Task: estimate the HSE06@PBE result for HgClI in P-4m2, No. 115.
Answer: calculated band gap 1.67 eV